Simulation summary

VSr3PO8 (R3m, #160)
functional: r²SCAN
energy of mixing ΔE_mix (reference states: Sr3V2O8 and Sr3P2O8, both in space group R-3m): 10.11 meV/atom